GGA-PBEsol predicts that tetragonal LiMnPt₂Sn₂ in P-4m2 has a Poisson's ratio (Hill average) of 0.396, a longitudinal speed of sound in a polycrystal of 3.656 km/s, a transverse speed of sound in a polycrystal of 1.518 km/s and an elastic Debye temperature of 190.8 K.
GGA-PBEsol gives tetragonal Ca₄Ru₄B₃C in I4mm (remark: doubtful) a Poisson's ratio (Hill average) of 0.224.